With an independent-particle absorption spectrum with spin-orbit coupling (r2SCAN, with G0W0's shift), we obtain for cubic Rb4Au3Br (Im-3m) (gap: G0W0, wavelength: 589, thickness: 500) a calculated blueshift of the optical absorption onset from the electronic band gap, spin–orbit effects included of 0.04 eV, a refractive index n at 589 nm (with SOC) of 2.24 and a Δn (589 nm, with SOC) of 0.000. With an independent-particle absorption spectrum with spin-orbit coupling (r2SCAN, with HSE06's shift), we obtain for triclinic Mg2Zn5Al2O14H14Br4Cl2F4 (P-1) (gap: HSE06, wavelength: 589, thickness: 500) a calculated blueshift of the optical absorption onset from the electronic band gap, spin–orbit effects included of 0.20 eV, a refractive index n at 589 nm (with SOC) of 1.93 and a Δn (589 nm, with SOC) of 0.854. With an independent-particle absorption spectrum with spin-orbit coupling (r2SCAN, with HSE06's shift), we obtain for orthorhombic CuHgTeI (Pmma) (gap: HSE06, wavelength: 589, thickness: 30) a calculated blueshift of the optical absorption onset from the electronic band gap, spin–orbit effects included of 0.08 eV, a refractive index n at 589 nm (with SOC) of 3.31 and a Δn (589 nm, with SOC) of 0.818. With an independent-particle absorption spectrum with spin-orbit coupling (r2SCAN, with HSE06's shift), we obtain for cubic Bi12TiO20 (I23) (gap: HSE06, wavelength: 589, thickness: 500) a calculated blueshift of the optical absorption onset from the electronic band gap, spin–orbit effects included of 0.28 eV, a refractive index n at 589 nm (with SOC) of 2.50 and a Δn (589 nm, with SOC) of 0.000.